First-principles data

We ran r2SCAN+rVV10 on EtSH adsorbed on bare RuO2(110) (coverage 0.85 per nm², intact) (remark: the slab's magnetism is unchecked; the slab's magnetism is probably much exaggerated; at best metastable, as a reacted form is lower in r2SCAN+rVV10) and found that its net Bader charge on the adsorbate is 0.27 e, its work function change on adsorption is -0.89 eV and its magnitude of the adsorbate's Hirshfeld spin moment is 0.00 μB.

We ran r2SCAN+rVV10 on a surface Ni atom (bonded to 6 Al and 4 Ni, and to Zr of the adsorbate; 0.1 Å below the adsorbate-free surface's top heavy atom) beside intact adsorbed Zr(NMe2)4 on bare NiAl(110) surface (coverage 1.08 per nm²) and found that its shortest bond length Ni-Al is 2.43 Å, its longest bond length Ni-Al is 2.53 Å, its shortest bond length Ni-Ni is 2.80 Å, its longest bond length Ni-Ni is 2.84 Å and its bond length Ni-Zr (to the adsorbate) is 2.70 Å.